Task: estimate the PBEsol on r²SCAN geometries result for a Pd substitutional on Nb in Nb4N3 (niobium nitride) (No. 139) (most favorable crystallographically distinct site) (remark: not checked against measurements).
Answer: dissolution energy of Pd with elemental bulk Pd and Nb as reference states 2.85 eV

Task: estimate the RPBE on r²SCAN geometries result for an Y substitutional on Ta in Ta2AlC (tantalum aluminum carbide) (No. 194) (remark: not checked against measurements).
Answer: dissolution energy of Y with elemental bulk Y and Ta as reference states 0.79 eV